According to r2SCAN+rVV10, tetragonal RbSr3AsSe2 (P4/mmm, #123) (under biaxial strain of -2% in the (001) plane) has a density of states N(E) averaged over approximately EF ± 0.2 eV of 0.201 states/eV per atom.
According to DFT (PBEsol), KLiMn3S6 (C2) (at 12 GPa) (remark: doubtful) has a density of states N(E) averaged over approximately EF ± 0.4 eV of 0.490 states/eV per atom, a DOS spin polarization near EF of 4.20 % and a maximum local spin moment of 1.538 μB.